Compound; Case; Functional; Remark; Result
amorphous oxide with a metal composition of In:Ga:Zn = 1:1:2; "O vacancy (charge +1; the missing O was bonded to 1 In, 1 Ga and 2 Zn; nearest metals In at 1.6 Å, Zn at 2.3 Å, Zn at 2.5 Å, Ga at 2.7 Å and Zn at 3.5 Å)"; r²SCAN; "not checked against measurements; a learned potential made the glass; this form is never the stable one in HSE06"; "overall ESR hyperfine broadening from In, Ga and H nuclei (standard deviation σ) 521.9 mT; root-mean-square width of the entire electron spin resonance spectrum arising from indium, gallium and hydrogen hyperfine interactions (neglecting the nucleus that broadens it most) 2.5 mT; spin PR (fraction of the ~160-atom supercell) 0.035"
SiHF2 on Si-terminated NiSi2(111); -; r²SCAN+rVV10//rev-vdW-DF2; the same calculation in rev-vdW-DF2 missed its lab check; formation energy relative to HF(g), SiH4(g) and H2(g) -3.27 eV
amorphous SiO2 with 4.1 OH/nm²; reaction O-H* + AlMe2(OiPr) → O-AlMe(OiPr)* + CH4 (first ligand exchange), surface supercell of 1.45 nm²; transition-state theory on ωB97M-V//r²SCAN+rVV10; "r2SCAN+rVV10 missed its lab check on barriers; one patch of a glass that a learned potential made; the reference surface relaxed to a lower form"; "lg(k/s⁻¹), adsorbed state → TS, at 100 °C 1.5; lg(k/s⁻¹), adsorbed state → TS, at 200 °C 3.8; lg(k/s⁻¹), adsorbed state → TS, at 300 °C 5.3; lg(k/s⁻¹), adsorbed state → TS, at 400 °C 6.3"
interstitial O solute at the symmetric Σ5 (310) grain boundary with tilt axis [001] in CsCl-structure RuAl; solute coverage 3.55 atoms/nm²; LAK + Landauer transport; the same calculation in r2SCAN missed its lab check on pure metals' clean boundaries; "change in specific resistance relative to the clean grain boundary 0.76 fΩ m²; RA product 3.32 fΩ m²; R̄ 81.2 %; Landauer conductance divided by cross-sectional area 0.2449 ×10¹⁵ S/m²"